crystal	case	functional	remark	ΔE_rxn [eV]
bare Ru(0001)	reaction C5H5* → C5H4* + H* (ligand's decomposition on a metal; following CpH → C5H5* + H), 1.01 nm² cell	RPBE//r2SCAN+rVV10	not checked against measurements	0.40